## Ti diffusion along the coincidence interface of Cu(111) with Ru(0001), matched at 13:12 surface cells, rotated by 16.1°, Ru strained by -2.7% and -2.7%
RPBE results
remark: the same calculation in r2SCAN missed its lab check; an idealized interface
energy of the substitutional Ti above the most stable state of Ti there: 0.00 eV
energy of the pair of substitutional Ti and a vacancy on Cu sites above the most stable state of Ti there: 0.73 eV

## Ti diffusion along the coincidence interface of Rh(111) with Ta-terminated WC-type TaN(0001), 16:13 coincidence cell, rotation angle 13.9°, TaN strained by 1.5% and 1.5%
DFT (PBEsol) results
remark: the same calculation in r2SCAN missed its lab check; an idealized interface
energy of the substitutional Ti above the most stable state of Ti there: 0.00 eV
energy of the pair of substitutional Ti and a vacancy on Rh sites above the most stable state of Ti there: 1.50 eV

## Ti diffusion along the (21-31) twin boundary in hcp Ru
DFT (PBEsol) results
remark: the same calculation in r2SCAN missed its lab check
energy of the substitutional Ti above the most stable state of Ti there: 0.00 eV
energy of the pair of substitutional Ti and a vacancy on Ru sites above the most stable state of Ti there: 1.02 eV
energy of the Ti interstitial or interstitialcy above the most stable state of Ti there: 1.46 eV